Simulation summary

magnesium indium chromium oxide MgInCrO$_{4}$ (space group P4$_{1}$22, No. 91)
functional: r2SCAN+U
gap slope with pressure: 10.7 meV/GPa
theoretical gap slope with log volume: -1.89 eV
theoretical least direct gap slope with log volume: -1.89 eV
log moment slope with log volume: 0.14
hydrostatic bulk modulus: 177 GPa